DFT results

* Ga3AlAs4 (#8), (010) slab, t_film = 4.1 Å: DFT-PBE VBM depth below vacuum 5.3 eV
* wurtzite CdTe (P63mc), (10-10) surface, 15.9 Å film: RPBE+D3 VBM depth below vacuum 5.2 eV; vs lab value: CdTe (F-43m): ionisation energy 5.78 eV
* GeSb2SeTe3 (#160), ultrathin sheet, 1 monolayer: HSE03 (remark: doubtful) VBM depth below vacuum 4.5 eV
* Ga2SeS (R3m), sheet, 3 layers: r²SCAN+D3(BJ) (remark: doubtful) VBM depth below vacuum 6.1 eV
* orthorhombic MoO3, ultrathin sheet, 2 layers thick: DFT (LDA) VBM depth below vacuum 8.7 eV; vs lab value: MoO3 (Pnma): ionisation energy 9.5 eV
* WMoS2Se2 (#8), ultrathin sheet, 2 layers thick: HSE06@PBE (remark: doubtful) VBM depth below vacuum 5.3 eV
* Al2PAs (R3m), (11-20) surface, 7.9 Å film: DFT (r2SCAN) VBM depth below vacuum 5.8 eV
* MgCd2Te3 (#156), (11-20) slab, t_film = 9.3 Å: DFT (LDA) VBM depth below vacuum 5.7 eV
* GaAl4Sb5 (Imm2), (100) surface, 8.7 Å film: LAK VBM depth below vacuum 5.0 eV
* MgV2O6 (#12), (110) slab, t_film = 12.7 Å: PBE0 VBM depth below vacuum 8.7 eV
* InI, (001) surface slab, about 12 Å thick, with thallium in place of the outermost indium: DFT-PBE VBM depth below vacuum 5.0 eV
* karrooite (MgTi2O5) (Cmcm), (001) surface, 10.1 Å film: DFT-PBEsol VBM depth below vacuum 6.2 eV